Computed values

Within HSE06, BaCuGaSr in R3m is found to have a formation energy of -0.24 eV/atom.
Within HSE06, AsNb4O16Sb3 in P1 is found to have a formation energy of -2.11 eV/atom.